| Formula | Symmetry | Case | Theory | Remark | Isotropic ¹⁷⁷Hf hyperfine coupling a [MHz] | Axial ¹⁷⁷Hf hyperfine coupling b (A∥ = a + 2b) [MHz] |
|---|---|---|---|---|---|---|
| monoclinic hafnium oxide | P2<sub>1</sub>/c, monoclinic | vacant O site, charge +1, spin 1/2, on the O site with 3 Hf at a mean 2.08 Å, about C1 symmetry, nucleus: Hf with 7 O at 2.04 to 2.24 Å, 6.25 Å from the atom with the most spin | DD-PBE0 on HSE06 geometries | hardly checked against measurements for such a metal; the orbital term is left out, and may be large; the isotropic part lacks core polarization | 11.2 | 0.48 |